According to SevenNet-0 (machine-learned potential), tetragonal WMoCuAl5 in P4/mmm has an elastic constant C11 of 152.9 GPa, an elastic constant C12 of 156.3 GPa, an elastic constant C13 of 133.7 GPa, an elastic constant C33 of 238.2 GPa and an elastic constant C44 of 36.10 GPa.
According to PBE, trigonal ScAlAs2 in P3m1 has a density ρ of 3.508 g/cm3, an average nearest-neighbour interatomic distance of 2.525 angstrom, a length of lattice vector a of 4.176 angstrom, a lattice parameter c of 6.951 angstrom and a mean distance between the scandium site and the 4 closest atoms of 2.626 angstrom.
According to PBEsol, orthorhombic Mg2CrMoO8 in Amm2 ([100] axis strained uniaxially by -0.75%) has an average volume per atom of 13 Å^3/atom.
According to PBEsol, monoclinic ordered Si0.5Ge0.5 in Cm (at 1 GPa) has an average volume per atom of 21 Å^3/atom.
According to GFN1-xTB (tight binding), trigonal ordered In0.5Ga0.5P in P3m1 has an average volume per atom of 24 Å^3/atom.
At the PBEsol level, Cu2Sb-type diiron arsenide shows a N(E) within ~0.2 eV of E_F of 0.939 states/eV per atom, a spin polarization P close to the Fermi level of -71.67 % and a maximum spin magnetic moment on a single atom of 2.442 μB. In the lab, Fe2As (P4/nmm) shows an ordered moment of 2.05 μB (Cu2Sb type, for Fe, site M(II)).
At the PBE level, monoclinic ordered PbS0.75Te0.25 in Cm (P1 ordering, 46% unlike pairs) shows a configurational energy (C2/m ordering taken as zero) of 10.58 meV/atom.
According to PET-OMat-S (machine-learned potential), rhombohedral Zr2RuNiSi2 in R-3m has an elastic constant C44 of 61.85 GPa, a Voigt-Reuss-Hill Poisson ratio ν_VRH of 0.354, a polycrystalline P-wave velocity of 5.490 km s⁻¹, a v_t (polycrystal) of 2.610 km s⁻¹ and a Debye temperature derived from elastic moduli of 335.8 K.
At the MACE-MPA-0 (machine-learned potential) level, Hg3SeTe2 in I-4m2 (on the lattice of Cd3SeTe2) shows a modulus of rigidity (Hill average) of 13.48 GPa, a Young's modulus E in the Hill approximation of 36.25 GPa, an elastic constant C11 of 62.62 GPa, an elastic constant C12 of 21.47 GPa, an elastic constant C13 of 33.96 GPa and an elastic constant C33 of 47.16 GPa.
At the r²SCAN level, monoclinic Cu2ScAlO4 in C2/m ([010] axis strained uniaxially by +1%) shows a length of lattice vector a of 11.44 angstrom, a b of 3.060 angstrom, a lattice parameter c of 5.288 angstrom, a density ρ of 4.771 g/cm3, an average nearest-neighbour interatomic distance of 1.881 angstrom and a shortest bond length from Cu to its first coordination sphere of 1.843 angstrom.
At the PBEsol level, tetragonal PTO (biaxial ε_∥ = +2%, (001) plane) shows a length of lattice vector a of 3.952 angstrom, an average nearest-neighbour interatomic distance of 2.019 angstrom and a shortest bond length from Pb to its first coordination sphere of 2.533 angstrom. Experiment gives unstrained PbTiO3 (tetragonal perovskite, P4mm) a = 3.902, c = 4.143 Å.
According to PBEsol, CdZnW2O8 in P2 has a shortest bond length from O to its first coordination sphere of 1.798 angstrom and a distance from O to its farthest first-shell neighbor of 2.425 angstrom.
According to PBEsol, tetragonal TaVO4 in I4_1md has a N(E) within ~0.4 eV of E_F of 0.353 states/eV per atom, a spin polarization P close to the Fermi level of 92.46 % and a maximum spin magnetic moment on a single atom of 1.734 μB.
According to r²SCAN, trigonal Bi3Sb3Se4S2 in P3m1 (at 4.5 GPa) has a calculated band-gap energy of 0.0 eV.
According to PBE, monoclinic ordered Mg0.5Cd0.25Hg0.25Te in Cm (biaxial ε_∥ = -1%, (010) plane) has a length of lattice vector a of 15.27 angstrom, a b of 4.704 angstrom, a lattice parameter c of 7.941 angstrom, a density ρ of 5.161 g/cm3, an average nearest-neighbour interatomic distance of 2.817 angstrom and a shortest bond length from Hg to its first coordination sphere of 2.869 angstrom.
According to r²SCAN+D3(BJ), trigonal ordered WS0.5SeTe0.5 in P3m1 (P3m1 ordering, 17% unlike pairs) (remark: doubtful: a label or description may not fit the structure that was computed) has a total energy with respect to the P3m1 configuration with 22% unlike-atom pairs of -1.938 meV/atom.
According to PET-OMat-S (machine-learned potential), cubic TiCo in Pm-3m (biaxial ε_∥ = -4.5%, (001) plane) (remark: without LO-TO splitting) has a highest-frequency Γ mode without LO–TO splitting of 225 cm^-1.
According to r²SCAN, cubic strontium hafnate has an average volume per atom of 14 Å^3/atom.
According to B3LYP, monoclinic ordered In0.25Al0.75As in Pm (lattice parameters set to GaAl3As4 values) has a calculated band-gap energy of 2.5 eV.
According to rev-vdW-DF2, orthorhombic GaAlNP in Pmm2 (remark: doubtful) has a N(E) within ~0.2 eV of E_F of 0.037 states/eV per atom.
At the r²SCAN+D3(BJ) level, tetragonal LaCuTi2O6 in P4/mmm shows a formation energy from the elements of -2.9 eV atom⁻¹.
According to LDA, orthorhombic Cd2ZnTe3 in Imm2 has an average volume per atom of 31 Å^3/atom.
According to PBE, tetragonal Sr2GaTaO6 (strontium gallium tantalate) in I4/m (biaxial ε_∥ = +1%, (001) plane) has a static relative permittivity of 35. In experiments on unstrained Sr(Ga0.5Ta0.5)O3 (alloy, cubic), the static permittivity is 26.9.
According to PBE+D4, orthorhombic SrSi6N8 in Imm2 (+4.5% [001]/[100] shear strain) has a calculated direct gap E_g,dir of 3.424 eV.